First-principles data

r2SCAN+rVV10 shifted to the HSE06 gap predicts that monoclinic BOF (Cm) has a long-wavelength index of refraction of 1.46, an electronic dielectric constant of 2.13, a RI at 589 nm of 1.47, a Δn (long-wavelength limit) of 0.155, a birefringence Δn at 589 nm of 0.161 and a ν<sub>d</sub> of 89.
r2SCAN predicts that tetragonal Ca<sub>2</sub>NiAsN (P4/mmm) has an absorptive part of the interband relative permittivity at 0.5 eV of 12, an absorptive part of the interband relative permittivity at 0.75 eV of 7.9, an absorptive part of the interband relative permittivity at 1 eV of 7.6, an absorptive part of the interband relative permittivity at 1.25 eV of 3.8, an absorptive part of the interband relative permittivity at 1.5 eV of 2.6 and an absorptive part of the interband relative permittivity at 2 eV of 2.5.
r2SCAN gives KNa2PO3S (Cm) an effective mass of electrons of 0.44 mₑ.
r2SCAN predicts that La5Rh (C2/m) has an average volume per atom of 33.6 Å3/atom.
r2SCAN gives tetragonal Fe<sub>2</sub>Ni<sub>9</sub>Pd (P4/mmm) an average volume per atom of 11.1 Å3/atom.
r2SCAN predicts that tetragonal Mn<sub>3</sub>Ga (P4mm) has a Mn-3d N(E<sub>F</sub>) per eV per Mn atom of 0.76, a Ga-4s N(E<sub>F</sub>) per eV per Ga atom of 0.030 and a Ga-4p N(E<sub>F</sub>) per eV per Ga atom of 0.29.
r2SCAN gives orthorhombic NiPd<sub>2</sub>Sb<sub>2</sub> (Ibam) a 400–700 nm absorption cross section per volume of a sphere in water in the small-particle limit of 15 μm²/μm³ and a 700–1350 nm absorption cross section per volume of a sphere in water in the small-particle limit of 4.2 μm²/μm³.
r2SCAN+rVV10 gives tetragonal PrAs (P4/mmm) an absorptive part of the interband relative permittivity at 0.5 eV of 38, an absorptive part of the interband relative permittivity at 0.75 eV of 24, an absorptive part of the interband relative permittivity at 1 eV of 20, an absorptive part of the interband relative permittivity at 1.25 eV of 22, an absorptive part of the interband relative permittivity at 1.5 eV of 14 and an absorptive part of the interband relative permittivity at 2 eV of 14.
r2SCAN predicts that orthorhombic Sr<sub>2</sub>NiRhSn<sub>4</sub> (Amm2) has a Sn 5p orbital occupancy per atom of 3.0 and an E<sub>F</sub>-referenced center of mass of the occupied Sn 5p partial DOS of -2.85 eV.
r2SCAN gives Y2Sc2BCl5 (C2/m) a color coordinate L* of 60, a CIE 1976 a* coordinate of 1, a b* value of 9 and a C* value in CIELAB color space of 9.
r2SCAN gives hexagonal Ta<sub>2</sub>SnB (P6<sub>3</sub>/mmc) a worst-axis ρ<sub>0λ</sub> of 22.8 ×10⁻¹⁶ Ω m².
r2SCAN predicts that orthorhombic Zr<sub>6</sub>Co<sub>2</sub>Ga (Immm) has an average volume per atom of 19.6 Å3/atom.
r2SCAN+rVV10 gives Tl2CdBr4 (Pbam) an effective mass of electrons of 0.73 mₑ.
r2SCAN+rVV10 predicts that monoclinic Y<sub>6</sub>Si<sub>2</sub>BiSe<sub>3</sub> (C2/m) has an absorptive part of the interband relative permittivity at 0.5 eV of 0.78, an absorptive part of the interband relative permittivity at 0.75 eV of 0.98, an absorptive part of the interband relative permittivity at 1 eV of 4.3, an absorptive part of the interband relative permittivity at 1.25 eV of 8.7, an absorptive part of the interband relative permittivity at 1.5 eV of 11 and an absorptive part of the interband relative permittivity at 2 eV of 9.7.
r2SCAN gives orthorhombic La<sub>3</sub>Pd<sub>4</sub>Ga<sub>4</sub> (Immm) a width of the energy range where the principal components of Re ε differ in sign of 0.00 eV and an average interband contribution to Im(ε) in the 800–2500 nm range of 38.
r2SCAN predicts that Sr3Pd2Sn9 (Immm) has an absorptive part of the interband relative permittivity at 0.5 eV of 99, an absorptive part of the interband relative permittivity at 0.75 eV of 58, an absorptive part of the interband relative permittivity at 1 eV of 32, an absorptive part of the interband relative permittivity at 1.25 eV of 31, an absorptive part of the interband relative permittivity at 1.5 eV of 30 and an absorptive part of the interband relative permittivity at 2 eV of 20.